Simulation summary

At the HSE06 level, tetragonal P42/nmc ZrO<sub>2</sub> with Al and Mo substituting 12.5% and 6.25% of the cations, respectively (unstressed, disorder represented by a single Zr<sub>26</sub>Al<sub>4</sub>Mo<sub>2</sub>O<sub>64</sub> quasirandom cell) (remark: not checked against measurements; the tetragonal cell is distorted, and is tetragonal only on average) shows a mean optical permittivity of 4.61.

At the LDA level, 6.25 cat.% Si-doped tetragonal Hf<sub>0.5</sub>Zr<sub>0.5</sub>O<sub>2</sub> (P42/nmc) with 1.56% uncompensated O vacancies per O site (unstressed, disorder represented by a single Hf<sub>15</sub>Zr<sub>15</sub>Si<sub>2</sub>O<sub>63</sub> quasirandom cell) (remark: not checked against measurements; the tetragonal cell is distorted, and is tetragonal only on average; the cell is held, and may deform if free) shows a mean optical permittivity of 5.50.